We ran r2SCAN ΔSCF on r2SCAN+rVV10 geometries on a surface Zr atom (bonded to 6 O; 1.4 Å below the adsorbate-free surface's top heavy atom) beside reacted SiMe3Cl (split into C3H9Si (on O) and Cl (on Zr)) on OH-terminated m-ZrO₂(1̄11) (4.5 bridging OH nm⁻²) (adsorbed at an areal density of 0.75/nm²) (remark: its lab check passed, but had no case like this; other products may be lower; less sure for a transition metal in a compound) and found that its ΔBE(Zr 3d5/2) vs. the substrate peak is 0.35 eV, its initial-state Zr 3d5/2 chemical shift referenced to the substrate signal is 0.28 eV and its Zr 3d5/2 final-state shift vs. the substrate line is 0.07 eV.